DFT results

compound & system & method & result \\
\hline
gaseous Lu(C11H24N3)(C5H5)2 (C11H24N3 has SMILES CC(C)[N-]C(=NC(C)(C)C)NC(C)C) & from the crystal with space group Pbca, 8 formula units per primitive cell, hypothetical packing copied from the Yb analogue & rev-vdW-DF2 & dipole moment magnitude 4.15 D; average Lu-N bond distance 2.254 Å; average Lu-C bond distance 2.606 Å \\
gaseous IrH2(SiHCl2)(PF3)3 & - & ωB97X-D3(BJ) & magnitude of the dipole moment 3.45 D \\
gaseous NbH3(SiH3)Cp & - & ωB97X-D3(BJ) & magnitude of the dipole moment 4.12 D \\
gaseous ZrC16H34N4Si2, the monomer of Zr2(C12H22N2Si2)2(NMe2)4 & from the crystal with space group C2/c, 2 formula units per primitive cell & rev-vdW-DF2 & dipole moment magnitude 1.73 D \\